Compound; Space group; Case; Theory; Remark; Result
the gas-phase reaction B(NEtMe)3 → BH(NEtMe)2 + MeN=CHMe; -; -; PBE0-D3(BJ); -; "magnitude of the imaginary frequency at the transition state 560 cm⁻¹; breaking C-H bond length in the transition state 1.766 Å; breaking B-N bond length in the transition state 1.729 Å; forming B-H bond length in the transition state 1.310 Å"
a single W adatom on monolayer 1T-HfS2; -; -; GGA-PBEsol; the same calculation in r2SCAN+rVV10 missed its lab check on barriers; lowest-barrier direction's hop activation energy 1.012 eV
tungsten cluster (6 atoms) on SiO2 (α-cristobalite, (101) surface, 4.9 Si-CH3 per nm²); -; most stable structure located, not reacted with the substrate; rev-vdW-DF2; "the same calculation in r2SCAN+rVV10 missed its lab check; rests on an intact structure that is metastable against reacting with the surface"; "energy per atom to break the cluster up completely into isolated adatoms on the surface 4.81 eV; binding energy of one atom to the rest of the adsorbed cluster, relative to an isolated adatom (positive if bound) 6.18 eV; per-atom energy with the bulk metal as zero 3.62 eV; average energy per atom needed to remove all atoms of the cluster from the surface to vacuum as free atoms 5.11 eV; ΔE of fission into supported clusters of size 4 and 2 7.27 eV; ΔE of fission into supported clusters of size 3 and 3 7.51 eV"
a shorted capacitor of wurtzite AlN (0001) between Ti-ended TiN(111) electrodes; -; 6 cation planes thick, rock-salt TiN strained to fit the film, abrupt single-domain model, planes counted from the interface that the polarization points away from; r2SCAN+rVV10; not checked against measurements; "DOS at the Fermi level in cation layer 1 0.026 per eV per cation; DOS at the Fermi level in cation layer 2 0.0015 per eV per cation; DOS at the Fermi level in cation layer 3 0.00024 per eV per cation; DOS at the Fermi level in cation layer 4 0.00018 per eV per cation; DOS at the Fermi level in cation layer 5 0.0015 per eV per cation; DOS at the Fermi level in cation layer 6 0.0038 per eV per cation"
(10-10) surface of AlN with one NH2 group bonded to each outermost aluminum and one hydrogen atom to each outermost nitrogen; -; "band of the rock of NH2 bonded to Al (mixed with the wag of NH2 bonded to Al; the lower in wavenumber of 2 such; 4 modes per cell) at the reacting site after the step N-H* + HfCl4 → N-HfCl3* + HCl, 0.9 nm² per periodic cell"; rev-vdW-DF2; "the product may have lower forms; less sure, as it couples to atoms that were held"; intensity-weighted mean harmonic frequency 677 cm⁻¹
hexagonal La2O3; P-3m1; Si on La's site next to interstitial H, in its lowest form at each charge; r²SCAN; not checked against measurements; "defect relaxation volume in charge state +2 at EF = E_VBM 1.9 Å³; relaxation volume of the defect with charge +2, electron chemical potential at the CBM 2.5 Å³; change in formation energy per unit tensile biaxial strain in the (001) plane for charge state +2 with the Fermi level at the valence band maximum 282 meV/%; dE_f/dε for uniaxial stress ∥ [100] (ε > 0 in tension, q = +2, EF = E_VBM, min. over orientations) 13 meV/%; maximum strain derivative of the defect formation energy over orientations, uniaxial tension along [100], charge state +2, Fermi level at the VBM 75 meV/%"
V_N near the Si3N4/Si(111) interface; -; 3.6 Å into a-Si3N4 from interface 2, 3 Si neighbors, EF = E_VBM(Si), N2 molecule reference; HSE; "one site in one model; the carrier is trapped on other atoms nearby; not converged with the cell's size; not checked against measurements"; "formation energy of the defect with charge q = +2 1.63 eV; formation energy of the defect with charge q = 0 2.72 eV"
2,2,6,6-tetramethyl-3,5-heptanedione (enol) adsorbed on amorphous Si3N4 with 4.3 NH2 and 4.3 NH per nm²; -; coverage 0.43 per nm², reacted: 1 of its O on 1 Si, 1 of its C on 1 N, inserted into a surface bond, and in the surface 1 Si-N bond opened; HSE06-D3//r2SCAN+rVV10; "not checked against measurements; one small patch, and a learned potential made the glass; the surface is metastable, as it has a lower form; other products may be lower"; adsorption energy with surface reaction, referenced to the gas-phase molecule (exothermic negative) -1.00 eV
reaction MoH2Cp2* + H* → MoHCp2* + H2* on Si-terminated Mo3Si(110); -; -; RPBE//rev-vdW-DF2; this method puts whole depositions too far uphill; reaction energy at infinite separation of the adsorbed species -0.35 eV
substitutional F on the O site in amorphous In-Zn-O (In:Zn = 1:2); -; at an O site originally bonded to Zn at 2.02 Å, In at 2.09 Å, In at 2.13 Å, Zn at 2.22 Å, Fermi level at the conduction band minimum, against ½F2 and ½O2; HISS; "a learned potential made the glass; not checked against measurements; one site in one model; may include the glass's own relaxation; the ion has left its site, so it's more like an interstitial near a neutral vacancy"; formation energy at charge -1 -0.57 eV
interstitial Fe in amorphous SiO2; -; charge state q = +3, electron chemical potential at midgap, average over the cells' most stable sites; PBEsol on r2SCAN geometries; "not checked against measurements; a learned potential made the glass"; "dissolution energy relative to bulk Fe 8.03 eV; incorporation energy relative to an isolated Fe atom 2.37 eV"
an SnS-type monolayer of SnS; -; in a form with the cell's two metals shifted opposite ways, on the polar form's lattice; r²SCAN; not checked against measurements; relative energy E_rel with the polar configuration as reference 98.51 meV per 4-atom cell
gaseous ZnMe(StBu); -; name: (tert-butanethiolato)(methyl)zinc; r2SCAN-D4//ωB97X-D3(BJ); not checked against measurements; "ionisation energy (vertical) 8.29 eV; adiabatic ionization potential 8.14 eV; adiabatic electron affinity Eea 0.10 eV; negative-ion vertical detachment energy 1.03 eV"
isolated neutral Ca–Xe atom pair; -; most stable electronic state found, E = 0 for the dissociated atoms; scalar-relativistic r2SCAN; not checked against measurements; "interaction energy at a separation of 3.25 Å 0.279 eV; interaction energy at a separation of 3.5 Å 0.173 eV; interaction energy at a separation of 3.75 Å 0.107 eV; interaction energy at a separation of 4 Å 0.063 eV; interaction energy at a separation of 4.4 Å 0.021 eV"
hydroxylated m-ZrO2(-111) surface (4.5 bridging OH/nm²); -; "reaction O-H* + MoO2Cl2 → O-MoO2Cl* + HCl at a full inhibitor layer of butanethiol (bound by BuSH + OH* → C4H9S* + H2O; 3.0 per nm²), less one molecule per cell,, in-plane cell area 1.33 nm²"; r2SCAN+rVV10; "not checked against measurements; from a constrained structure, not a true saddle; the products lie above the transition state"; "saddle-point energy relative to the isolated reactants -1.01 eV; transition-state destabilization by the inhibitor (positive if raised), inhibited minus uninhibited surface at their respective best sites 1.17 eV"
InGaZnO4 (amorphous, quench rate = 270 K/ps); -; O atom (neighbours Ga at 1.83 Å (which has 4 O), Ga at 1.93 Å (5 O), Ga at 2.08 Å (5 O)), pristine, quenched model 5; r2SCAN ΔSCF; "not checked against measurements; a learned potential made the glass"; core-electron binding energy shift ΔCEBE of O 1s from the O mean in the defect-free film 0.27 eV